Computed values

amorphous Si0.7Ba0.3O1.7 was studied in r2SCAN+rVV10 (remark: a learned potential made the glass), where its density equals 3.481 g/cm³, its Young's modulus equals 53.766 GPa, its mean coordination of the cations equals 5.036, its mean bond length equals 2.157 Å and its formation energy equals -3.109 eV/atom.

amorphous Hf0.7Lu0.3OxNy (N/(N+O) = 0.5) was studied in r2SCAN+rVV10 (remark: a learned potential made the glass; this method failed its lab check; its conductivities tend to be low), where its Allen-Feldman thermal conductivity (100 K) equals 0.414 W/(m K), its Allen-Feldman thermal conductivity (150 K) equals 0.547 W/(m K), its Allen-Feldman thermal conductivity (200 K) equals 0.650 W/(m K), its Allen-Feldman thermal conductivity (250 K) equals 0.725 W/(m K), its Allen-Feldman thermal conductivity (400 K) equals 0.846 W/(m K) and its Allen-Feldman thermal conductivity (500 K) equals 0.883 W/(m K).